DFT results

DFT-PBEsol predicts that NbThC2 [Pnma, no. 62] has a calculated band gap of 0.00 eV.